Calculated properties

Compound, Symmetry, System, Method, Remark, Result
ScAlN2, I4_1/amd, biaxially strained by -4.5% in the (110) plane, HSE06, -, (110) out-of-plane strain 2.624 %
K2CaSnO4, P2/m, -, MACE-MPA-0+D3(BJ) (machine-learned potential), -, B0 79 GPa
Cd4LaY, F-43m, with the lattice vectors of Mg4LaY, HSE06, -, calculated bandgap energy 0.00 eV
Sr2Pt3Sn, R-3m, with the lattice vectors of Sr2Rh3Sn, vdW-DF2, -, D(E) averaged from about 0.2 eV below to about 0.2 eV above EF 0.493 states/eV per atom
B2PAs, I-42d, -, PET-OMAD-S (machine-learned potential), without LO-TO splitting, ω_max(Γ) 775 cm-1
BiSb, R3m, -, HSE06, without LO-TO splitting, ω_max(Γ) 140 cm-1
SnHfSi2O7, C2, -, PBEsol, -, cell volume per atom 12.7 Å^3/atom
CN, Pnnm, biaxially strained by +0.8% in the (010) plane, MACE-MPA-0 (machine-learned potential), -, cell volume per atom 6.4 Å^3/atom
Mg2LaAg, F-43m, -, rev-vdW-DF2, -, D(E) averaged from about 0.2 eV below to about 0.2 eV above EF 0.532 states/eV per atom; mean Fermi velocity ⟨vF⟩ 3.827 10⁵ m/s
Sc2InAlN4, R-3m, biaxially strained by +1.5% in the (0001) plane, PBEsol, -, strain energy Es 6.992 meV per atom; mean in-plane stress σ∥ (positive = tensile) 6.953 GPa
CaRuCu2, R3m, -, PBEsol+SOC, -, D(E) averaged from about 0.2 eV below to about 0.2 eV above EF 0.747 states/eV per atom
BaCa2SeO6, R-3, -2% biaxial strain in the (0001) plane, r2SCAN, -, total (electronic + ionic) dielectric constant 12.7